Simulation summary

With r2SCAN+U+rVV10, we obtain for orthorhombic LiNi₂O₄(110) surface (space group Imma, no. 74) a surface energy of 1.23 J/m².
With HSE06, we obtain for orthorhombic BaCr₂O₄ (space group Pmmn, no. 59) a theoretical least direct gap of 4.11 eV, a density of 5.42 g/cm³ and an energy above competing phases of -82 meV/atom. As measured, BaCr2O4 (orthorhombic) has a density of 4.9 g/cm³.
With r²SCAN, we obtain for monoclinic Cr₃Ir₇(112̄) surface (space group C2/m, no. 12) (non-spin-polarized) a surface energy of 2.58 J/m².
Calculations on orthorhombic Te₂SO₇ (space group Pmn2₁, no. 31) with HSE06+D3 yield a net magnetic moment of 0.00 μB per atom.
With r²SCAN, we obtain for kesterite Cu₂ZnGeS₄(100) surface (remark: on (100), nearest to Cu and S) a barrier to splitting adsorbed H2 in r2SCAN of 0.44 eV, a barrier to splitting gaseous H2 in r2SCAN of 0.207 eV and a transition-state energy for splitting H2 in r2SCAN of 0.21 eV.
Calculations on neutral Vac(V) in monoclinic Ti₂VO₄ (space group C2/m, no. 12) with r2SCAN+U yield a change of the net moment by a vacancy of 1 μB.
With RPA, on RPBE's structures, we obtain for orthorhombic NbNi₂Ir(001) surface (space group Cmcm, no. 63) (sites: 2) an adsorption energy of CO in the RPA of -1.61 eV.
With r²SCAN, we obtain for CsMo3O9 (space group C2/m) a shear modulus of 25 GPa and a Young's modulus of 62 GPa.
Calculations on monoclinic Li₂TeO₃(001) surface (space group C2/c, no. 15) with r2SCAN+D4 yield a surface energy of 0.13 J/m².
With r²SCAN, we obtain for the (10-11) surface of BiCo2O6 (space group P-31m) a work function of 6.42 eV.
Calculations on monoclinic Ag₂In₂Se₃S (space group C2, no. 5) with r²SCAN yield a bulk modulus of 48 GPa.
Calculations on orthorhombic BiInTe (space group Pnma, no. 62) with r2SCAN+rVV10 yield a net magnetic moment of 0.00 μB per atom.
With band alignment (HSE06, as a correction to r2SCAN), we obtain for the (001) surface of Lu2Te4O11 (space group C2/c) a barrier for electrons from InP by HSE06 of 2.80 eV, a barrier for holes from InP by HSE06 of 0.56 eV and a limiting barrier from InP by HSE06 at the most stable face of 0.56 eV.
With r²SCAN, we obtain for neutral V(S) in rhombohedral NaZr₄S₈ (space group R3̄m, no. 166) a change of the net moment by a vacancy of 0.00 μB.
With r²SCAN, we obtain for rhombohedral LaZr₄S₈ (space group R3̄m, no. 166) a formation energy of -1.98 eV per atom.
Calculations on Sc17GaMo3O36 (space group P1) with r2SCANh yield a theoretical band gap with spin-orbit coupling of 3.61 eV, a density of 4.42 g/cm³ and an energy above competing phases of 19 meV/atom.